DFT results

At the vdW-DF2 level, Si6 Ta2 Ti1(001) (C222) (13.1 Å slab) shows a density of states within about 0.2 eV of the Fermi energy of 0.593 states/eV per atom.

At the DFT-r2SCAN level, TiNbRu2 (P4/mmm) shows a density of states within about 0.2 eV of the Fermi energy of 0.690 states/eV per atom and a ⟨v$_F$⟩ of 3.699 10⁵ m/s.

At the DFT-r2SCAN level, fcc Zr(001) (8.9 Å slab) shows a density of states within about 0.2 eV of the Fermi energy of 1.903 states/eV per atom.

According to DFT (LDA), ZrSnS2Se2 (Pm) has a density of states within about 0.2 eV of the Fermi energy of 0.198 states/eV per atom.

According to DFT-PBE, the (10-10) surface of hcp Co (P63/mmc) (13.0 Å film) has a density of states within about 0.2 eV of the Fermi energy of 0.945 states/eV per atom, a spin polarization ratio near the Fermi energy of -66.69 % and a largest local magnetic moment (spin contribution) of 1.842 μ_B.

According to r2SCAN+D4, Al(10$\bar{1}$1) (R$\bar{3}$m) (5.8 Å slab) has a density of states within about 0.2 eV of the Fermi energy of 0.174 states/eV per atom.

At the vdW-DF-cx level, the (001) surface of TaNb2C3 (Immm) (14.3 Å film) shows a density of states within about 0.2 eV of the Fermi energy of 0.415 states/eV per atom.

According to DFT-PBE, NbW (Cmmm) has a density of states within about 0.2 eV of the Fermi energy of 0.648 states/eV per atom and a ⟨v$_F$⟩ of 7.166 10⁵ m/s.

At the DFT-PBE level, umangite (Cu$_3$Se$_2$) shows a density of states within about 0.2 eV of the Fermi energy of 0.854 states/eV per atom.

According to DFT-PBEsol, Pt1 Te1 (P6$_3$/mmc) has a density of states within about 0.2 eV of the Fermi energy of 0.562 states/eV per atom.

According to DFT-r2SCAN, the (10-10) surface of Ta2N (P-3m1) (5.4 Å film) has a density of states within about 0.2 eV of the Fermi energy of 0.911 states/eV per atom.

According to DFT-PBE, Au1 V1 Zn2(110) (P4/mmm) (7.7 Å slab) has a density of states within about 0.2 eV of the Fermi energy of 0.536 states/eV per atom.

According to AM05, B20 AuBe(001) (9.3 Å slab) has a density of states within about 0.2 eV of the Fermi energy of 0.346 states/eV per atom.

According to DFT (LDA), a 2D sheet of Se4 Sn1 Ti1 (P2/m) (2 layers thick) has a density of states within about 0.2 eV of the Fermi energy of 0.242 states/eV per atom.

At the DFT-PBE level, a 2D sheet of Fe1 Se1 (P4/nmm) (3 layers thick) (remark: doubtful) shows a density of states within about 0.2 eV of the Fermi energy of 0.749 states/eV per atom.

At the WC level, In1 Sn1(110) (P4/mmm) (11.7 Å slab) shows a density of states within about 0.2 eV of the Fermi energy of 0.519 states/eV per atom.

According to DFT-PBE, a (10$\bar{1}$0)-oriented slab of N1 Ta1 (t ≈ 8 Å, outermost Ta atoms replaced with V) has a density of states within about 0.2 eV of the Fermi energy of 0.467 states/eV per atom, a spin polarization ratio near the Fermi energy of 18.23 % and a largest local magnetic moment (spin contribution) of 1.187 μ_B.

According to revPBE+D3(BJ), Al2 Cu1(010) (Cmmm) (17.4 Å slab) has a density of states within about 0.2 eV of the Fermi energy of 0.339 states/eV per atom.

At the DFT-PBE level, B2 Co1 Ni1(100) (C2/m) (3.6 Å slab) shows a density of states within about 0.2 eV of the Fermi energy of 0.614 states/eV per atom.

According to DFT (LDA), the (001) surface of rock-salt HfN (Fm-3m) (6.7 Å film) has a density of states within about 0.2 eV of the Fermi energy of 0.321 states/eV per atom.

At the DFT-PBEsol level, B2 Fe1 Ni1(010) (Amm2) (4.3 Å slab) shows a density of states within about 0.2 eV of the Fermi energy of 0.762 states/eV per atom, a spin polarization ratio near the Fermi energy of -27.41 % and a largest local magnetic moment (spin contribution) of 1.879 μ_B.

According to PBE+D3(BJ), Au3 Ga4 In2(0001) (P$\bar{3}$m1) (10.8 Å slab) has a density of states within about 0.2 eV of the Fermi energy of 0.359 states/eV per atom.

According to DFT-PBE, Hf1 N3 Nb1 Ti1(010) (Imm2) (4.4 Å slab) (remark: doubtful) has a density of states within about 0.2 eV of the Fermi energy of 0.484 states/eV per atom.

According to WC, Rh1 Ti1(11$\bar{2}$0) (P$\bar{6}$m2) (8.6 Å slab) has a density of states within about 0.2 eV of the Fermi energy of 1.411 states/eV per atom.

According to r2SCAN+rVV10, the (010) surface of PtCu3 (C2/m) (4.1 Å film) has a density of states within about 0.2 eV of the Fermi energy of 0.442 states/eV per atom.

According to DFT-r2SCAN, the (110) surface of TiWRu2 (P4/mmm) (12.5 Å film) has a density of states within about 0.2 eV of the Fermi energy of 0.761 states/eV per atom.

At the DFT-PBEsol level, As2 Fe2 Rb1(101) (I4/mmm) (7.2 Å slab) shows a density of states within about 0.2 eV of the Fermi energy of 0.793 states/eV per atom, a spin polarization ratio near the Fermi energy of -53.80 % and a largest local magnetic moment (spin contribution) of 2.128 μ_B.

At the DFT (LDA) level, Mo1 Se4 Ta1 (Cm) shows a density of states within about 0.2 eV of the Fermi energy of 0.584 states/eV per atom.

According to DFT-PBE, ordered Zr$_{0.5}$Ti$_{0.5}$Ge$_{0.5}$Si$_{1.5}$(100) (C2) (8.7 Å slab) has a density of states within about 0.2 eV of the Fermi energy of 0.478 states/eV per atom.

According to DFT-PBE, MoCrSiGe (P21) (remark: doubtful) has a density of states within about 0.2 eV of the Fermi energy of 0.732 states/eV per atom.

At the DFT-PBEsol level, L10 NiPt(110) (15.4 Å slab) shows a density of states within about 0.2 eV of the Fermi energy of 1.579 states/eV per atom, a spin polarization ratio near the Fermi energy of -54.39 % and a largest local magnetic moment (spin contribution) of 0.832 μ_B.

According to DFT-PBEsol, Mo2 W1 (Fmmm) has a density of states within about 0.2 eV of the Fermi energy of 0.570 states/eV per atom and a ⟨v$_F$⟩ of 7.346 10⁵ m/s.